Computed values

r²SCAN predicts that Au4Sr3Ba [Im-3m] has a C11 of 68.3 GPa, a C12 of 28.4 GPa and a C44 of 17.1 GPa. r²SCAN predicts that InCa4O5 [I4/m] has a C11 of 198 GPa, a C12 of 70.9 GPa, a C13 of 71.5 GPa, a C33 of 227 GPa, a C44 of 65.6 GPa and a C66 of 64.5 GPa.